Relaxed structures from a DFT study of As on N's site next to Zn on Ga's site in GaN (P63mc)

They can include metastable forms, forms that only their symmetry keeps from distorting, and reference structures, such as a clean host or a free molecule. Many lattices were held, and may come from another functional. Learned potentials proposed many of the starting structures, and made any amorphous part.

A supercell with the defect (1 As, 77 Ga, 77 N and 1 Zn atoms, charge -1), relaxed in r2SCAN:
156
Lattice="11.1438 -2.7574 5.1846 -1.592 -8.2721 10.3692 6.3679 -5.5148 -10.3692" pbc="T T T"
N 7.959 -6.433 -8.411
Ga 6.354 -7.354 -7.799
N 6.362 -7.345 -5.853
N 4.762 -4.608 -5.852
N 9.57 -7.363 -5.846
N 12.732 -7.344 -5.801
Ga 7.967 -6.457 -5.252
Ga 6.38 -9.169 -5.183
Ga 9.552 -9.189 -5.174
Ga 4.778 -6.433 -5.189
Ga 11.139 -6.429 -5.177
N 15.908 -9.199 -3.251
N 7.961 -6.486 -3.326
N 6.32 -3.65 -3.326
N 6.37 -9.189 -3.232
N 9.553 -9.198 -3.226
N 12.734 -9.191 -3.23
N 4.783 -6.429 -3.232
N 11.132 -6.433 -3.231
N 3.177 -3.676 -3.237
Ga 7.961 -4.593 -2.879
Ga 4.777 -10.108 -2.594
Ga 7.958 -10.11 -2.592
Ga 11.148 -10.114 -2.592
Ga 14.324 -10.115 -2.595
Ga 9.542 -7.353 -2.589
Ga 12.722 -7.351 -2.584
Ga 15.901 -7.364 -2.614
Ga 6.379 -7.347 -2.595
Ga 4.777 -4.585 -2.597
N 11.303 -4.633 -0.668
N 6.356 -12.869 -0.636
N 4.752 -10.137 -0.642
N 7.955 -10.118 -0.638
N 11.168 -10.138 -0.643
N 14.334 -10.114 -0.64
N 3.184 -7.352 -0.638
N 6.323 -7.433 -0.643
N 9.588 -7.437 -0.638
N 12.74 -7.37 -0.634
N 4.677 -4.589 -0.642
As 8.04 -4.547 -0.628
N 3.17 -1.833 -0.635
Ga 4.761 -11.961 0.008
Ga 11.154 -11.963 -0.003
Ga 14.331 -11.953 -0.005
Ga 7.944 -11.946 -0.002
Ga 6.338 -9.242 -0.002
Ga 9.582 -9.246 0
Ga 12.745 -9.197 -0.001
Ga 4.781 -6.428 0.002
Ga 11.14 -6.421 -0.003
Ga 14.324 -6.436 -0.008
Ga 3.116 -3.675 0.002
Ga 1.584 -0.916 0.008
Ga 7.955 -6.673 0.089
Ga 6.155 -3.563 0.09
N 9.545 -14.698 1.948
N 11.149 -11.952 1.947
N 3.183 -9.188 1.944
N 6.361 -9.201 1.946
N 4.769 -11.953 1.959
N 7.958 -11.945 1.95
N 14.33 -11.946 1.952
N 9.564 -9.204 1.952
N 12.741 -9.196 1.953
N 7.952 -6.495 2.028
N 1.594 -6.431 1.953
N 4.776 -6.433 1.96
N 11.138 -6.437 1.958
N 3.166 -3.68 1.954
N 6.311 -3.652 2.029
N 9.589 -3.657 2.116
Ga 6.367 -12.866 2.585
Ga 9.556 -12.865 2.578
Ga 12.739 -12.872 2.588
Ga 4.769 -10.109 2.581
Ga 7.962 -10.1 2.578
Ga 11.152 -10.118 2.592
Ga 14.335 -10.108 2.593
Ga 3.181 -7.354 2.592
Ga 6.346 -7.373 2.626
Ga 9.567 -7.369 2.62
Ga 12.73 -7.355 2.585
Ga 1.581 -4.597 2.602
Ga 4.748 -4.602 2.627
Ga 7.964 -4.593 2.553
Ga 11.159 -4.602 2.626
Ga 3.187 -1.842 2.58
Ga 6.362 -1.816 2.622
N 6.374 -12.861 4.535
N 9.57 -12.874 4.519
N 12.735 -12.866 4.541
N 1.653 -10.113 4.544
N 4.791 -10.094 4.521
N 7.968 -10.089 4.519
N 11.145 -10.114 4.542
N 12.697 -7.363 4.539
N 3.189 -7.349 4.546
N 7.94 -4.607 4.538
N 14.312 -15.614 4.582
N 6.354 -7.364 4.57
N 9.546 -7.358 4.565
N 1.597 -4.588 4.552
N 4.766 -4.604 4.571
N 11.153 -4.61 4.582
Ga 4.747 -11.934 5.116
Ga 7.994 -11.928 5.123
Ga 12.726 -14.696 5.199
Ga 11.148 -11.95 5.184
Ga 14.323 -11.948 5.179
Ga 3.211 -9.185 5.19
Ga 6.377 -9.201 5.194
Ga 9.557 -9.193 5.192
Ga 12.734 -9.194 5.184
Ga 1.6 -6.428 5.188
Ga 4.773 -6.439 5.203
Ga 7.949 -6.435 5.184
Ga 11.128 -6.443 5.2
Ga 6.367 -3.679 5.183
Ga 9.536 -3.687 5.155
N 8.012 -11.921 7.041
N 12.722 -14.7 7.146
N 11.156 -11.944 7.127
N 3.188 -9.186 7.14
N 6.369 -9.205 7.139
N 9.563 -9.188 7.133
N 1.592 -6.432 7.14
N 4.778 -6.441 7.15
N 7.955 -6.441 7.141
N 11.14 -6.439 7.144
Ga 9.554 -12.858 7.79
Ga 12.737 -12.863 7.782
Ga 1.599 -10.111 7.778
Ga 4.776 -10.119 7.78
Ga 7.972 -10.119 7.792
Ga 11.145 -10.112 7.778
Ga -0.004 -7.355 7.775
Ga 3.182 -7.35 7.779
Ga 6.37 -7.369 7.786
Ga 9.548 -7.355 7.781
N 11.165 -10.101 9.733
N 4.724 -10.037 9.731
N 8.011 -9.965 9.704
N 6.369 -7.353 9.735
N 3.167 -7.323 9.729
N 9.579 -7.307 9.73
Ga 11.207 -11.953 10.369
Ga 6.385 -9.21 10.369
Ga 3.151 -9.147 10.367
Ga 9.582 -9.14 10.369
Zn 8.292 -11.764 10.518
N 11.158 -11.949 12.33
N 6.366 -9.195 12.331
N 9.558 -9.181 12.329
Ga 7.963 -10.099 12.996
